formula, system, method, remark, "log10 of the reaction probability per collision from the gas (300 °C, if the layer doesn't block it)"
Rh(hfac)(CO)₂* → Rh(hfac)(CO)* + CO* step on a rhodium(111) surface precovered with 7.6 oxygen atoms per nm², "1.57 nm² cell, hfac: hexafluoroacetylacetonate", harmonic transition-state theory on rev-vdW-DF2, "this method missed its lab check on clean surfaces' barriers; the layer has a lower arrangement that the search missed; the layer rearranges into a higher form than its reference, and a lower one may exist; the search may have missed a lower arrangement of the layer; may be too fast, as any rise to the separated fragments isn't counted", 0.0
reaction O2* → 2 O* on Ru(10-15) precovered with 0.6 cymene per nm², "1.69 nm² cell, cymene: p-cymene", harmonic transition-state theory on RPBE//rev-vdW-DF2, the search may have missed a lower arrangement of the layer; any barrier to entering the layer is left out, 0.0
Cl elimination from Mo((CH₃)₃CN)2Cl₂* to Mo((CH₃)₃CN)2Cl* + Cl* on the O-covered (11.4 per nm²) (110) face of molybdenum, 1.75 nm² cell, harmonic transition-state theory on optB88-vdW//rev-vdW-DF2, "the same calculation in rev-vdW-DF2 missed its lab check on clean surfaces' barriers; the layer has a lower arrangement that the search missed; the barrier may be too high, as the path starts above the reactants' lowest state; the layer rearranges into a higher form than its reference, and a lower one may exist; may be too fast, as any rise to the separated fragments isn't counted", 0.0
O₂ dissociation (O₂* → 2 O*) on Ir(111) with 1.9 preadsorbed Cp ligands per nm², 1.61 nm² cell, harmonic transition-state theory on RPBE//rev-vdW-DF2, the layer has a lower arrangement that the search missed; any barrier to entering the layer is left out, 0.0